- Ge2 Se1 Te1 [Cm], +1.2% shear strain between [100] and [010]: DFT-r2SCAN (remark: doubtful: a label or description may not fit the structure that was computed) strain energy per atom 0.188 meV/atom, σ_shear 0.182 GPa
- PbSnSSe [Pmm2], +4.5% shear strain between [010] and [100]: DFT-PBEsol strain energy per atom 2.728 meV/atom, σ_shear 0.731 GPa
- Ir1 Mo4 Nb2 Pt1 [Pm], +0.8% uniaxial strain along [010]: PET-OMAD-S (machine-learned potential) strain energy per atom 1.019 meV/atom, tension-positive uniaxial stress 2.635 GPa
- Cl4 Pb1 Sn1, two-dimensional (2D) nanosheet, +4% uniaxial strain along a shortest lattice vector: SevenNet-0 (machine-learned potential) strain energy per atom 3.202 meV/atom, σ_2D (uniaxial, tensile positive) 0.505 N/m
- Tl2SnCl6 [Fm-3m], -2.4% biaxial strain in the (001) plane: DFT-PBEsol strain energy per atom 2.955 meV/atom, mean in-plane normal stress in the tension-positive convention -0.799 GPa
- trigonal K3NaSe2O8, +3% uniaxial strain along [1-100], other dimensions held: DFT-PBEsol strain energy per atom 2.285 meV/atom, tension-positive uniaxial stress 1.453 GPa
- NaAgClBr [R3m], +3% biaxial strain in the (0001) plane: DFT-PBE strain energy per atom 4.830 meV/atom, mean in-plane normal stress in the tension-positive convention 1.096 GPa
- Al1 O6 Sc3 [Cm], -1.6% uniaxial strain along [010]: rigid-ion Morse (force field) strain energy per atom 2.339 meV/atom, tension-positive uniaxial stress -4.167 GPa
- Fe [I4/mmm], -1.5% biaxial strain in the (001) plane: MEAM (force field) strain energy per atom 7.440 meV/atom, mean in-plane normal stress in the tension-positive convention -5.623 GPa
- Ge5 Sn1 [P2/m], +2.4% biaxial strain in the (001) plane, other dimensions held: SevenNet-l3i5 (machine-learned potential) strain energy per atom 10.71 meV/atom, mean in-plane normal stress in the tension-positive convention 2.665 GPa
- Ge1 N8 Sn5 [F-43m], -1.5% uniaxial strain along [001]: DFT-r2SCAN strain energy per atom 2.067 meV/atom, tension-positive uniaxial stress -3.279 GPa
- Ru2 Si3 W1 Zr3 [Amm2], +0.5% biaxial strain in the (100) plane: MACE-MPA-0 (machine-learned potential) strain energy per atom 0.622 meV/atom, mean in-plane normal stress in the tension-positive convention 1.215 GPa